Task: estimate the r2SCAN+rVV10 result for ZrAs2Te in Pm, monoclinic.
Answer: mean Bader charge (Zr) 1.67 e, mean Bader charge (As) -0.37 e and mean Bader charge (Te) -0.94 e

Q: What does DFT (r2SCAN) give for La2Pd6Sn in P-3m1, trigonal?
A: The resistivity times mean free path along worst axis is 23.1 ×10⁻¹⁶ Ω m².

Q: What does DFT (r2SCAN) give for Mn2SnS4 in P2/m, monoclinic?
A: The net spin moment (with spin-orbit coupling) is 8.20 μB per formula unit.

Q: What does DFT (r2SCAN) give for La2CuO4 in Cmce, orthorhombic?
A: The electrons per atom (filled shells, O 2p) is 4.9 and the band centre from the valence band top (filled shells, O 2p) is -3.13 eV.

Task: estimate the DFT (r2SCAN) result for LaIn5 in Immm.
Answer: electrons per atom (filled shells, In 5p) 1.8 and band centre from the Fermi level (filled shells, In 5p) -3.01 eV

Task: estimate the r2SCAN+rVV10 result for CaGa6Se10 in C2, monoclinic.
Answer: hole mass (at 26° from [10−1]) 1.2 m_e, hole mass (at 6° from [101]) 6.7 m_e and hole mass (along b) 15 m_e

Q: What does DFT (r2SCAN) give for Sc6Pt5In in Cmmm, orthorhombic?
A: The wavelength (dip in reflectance) is 430 nm and the reflectance (dip in reflectance) is 26 %.

Q: What does r2SCAN+U give for Tl2CdVF6 in Fm-3m, cubic?
A: The nearest neighbours (V–F) is 2.08 Å, the nearest neighbours (Cd–F) is 2.21 Å and the nearest neighbours (Tl–F) is 3.04 Å.

Task: estimate the r2SCAN+rVV10 result for Cs3PaNp2S6 in C2/m.
Answer: electrons per atom (filled shells, Cs 5p) 5.9, band centre from the Fermi level (filled shells, Cs 5p) -10.51 eV, electrons per atom (filled shells, Pa 6d) 2.4, electrons per atom (filled shells, Pa 5f) 1.8, band centre from the Fermi level (filled shells, Pa 5f) -1.63 eV and electrons per atom (filled shells, Np 6d) 2.0

Task: estimate the r2SCAN+rVV10 result for CsRbNiH6 in P3m1.
Answer: volume 15.5 Å³ per atom

Q: What does DFT (r2SCAN) give for La2RuAuC in P4/mmm, tetragonal?
A: The elastic constant (C11) is 171 GPa, the elastic constant (C12) is 50.1 GPa, the elastic constant (C13) is 43.8 GPa, the elastic constant (C33) is 343 GPa, the elastic constant (C44) is 16.1 GPa and the elastic constant (C66) is 28.7 GPa.

Q: What does DFT (r2SCAN) give for ScZn2 in Imma, orthorhombic?
A: The volume is 17.1 Å³ per atom.

Q: What does DFT (r2SCAN) give for Ca2Pd3AgSn4 in P-4m2, tetragonal?
A: The interband ε2 (3 eV) is 4.5 and the interband ε2 (5 eV) is 6.5.

Task: estimate the DFT (r2SCAN) result for Li5CmO5 in C2/m.
Answer: states at the Fermi level per eV per atom of its element (Cm 6d) 0.009, states at the Fermi level per eV per atom of its element (Cm 5f) 1.30 and states at the Fermi level per eV per atom of its element (O 2p) 0.32

Task: estimate the DFT (r2SCAN) result for Ca2YPt4Ga3 in P-4m2.
Answer: shear modulus 26.7 GPa, Young's modulus 73.6 GPa, Poisson ratio 0.38, density 9.57 g/cm³, hydrostatic bulk modulus 98.0 GPa and universal anisotropy index 0.34

Q: What does DFT (r2SCAN) give for Sc5Si3 in I4/mcm, tetragonal?
A: The states at the Fermi level per eV per atom of its element (Sc 3d) is 1.21 and the states at the Fermi level per eV per atom of its element (Si 3p) is 0.12.